Within r2SCAN ΔSCF on r2SCAN+rVV10 geometries, a surface Zn atom (bonded to 3 O; 1.4 Å below the adsorbate-free surface's top heavy atom) beside reacted SiH3(NiPr2) (split into C6H16NSi (on O) and H (on Zn)) on hydroxyl-terminated wurtzite ZnO(0001) with bridging OH at a surface density of 5.6 nm⁻² (coverage 0.92 per nm²) (remark: its lab check passed, but had no case like this; the slab has an unscreened polarization field; other products may be lower) is found to have a final-state relaxation term in BE(Zn 2p3/2) − BE(substrate Zn 2p3/2) of -0.09 eV.